Calculated properties

crystal & space group & system & method & result \\
\hline
ScTaFeCo & P4mm & (110) surface plane, 8.7 Å slab & DFT-PBE & electronic DOS in a window of about ±0.2 eV centered on the Fermi energy 0.712 states/eV per atom; electron spin polarization in an energy window around EF 6.96 %; maximum local spin moment 0.417 μ_B \\
RuCo5 & C2/m & (100) surface plane, 18.3 Å slab & DFT-r2SCAN & calculated E_gap 0.0 eV \\
HfMoN2 & P-6m2 & (11-20) surface plane, 5.9 Å slab & DFT-PBE & ⟨dNN⟩ 2.094 Å; z_max − z_min of the slab's atomic positions 4.574 Å; shortest nearest-neighbor distance 2.017 Å \\
LiY3S3TeSe & P-6 & - & MACE-MPA-0 (machine-learned potential) & mean atomic volume 37 Å³ per atom \\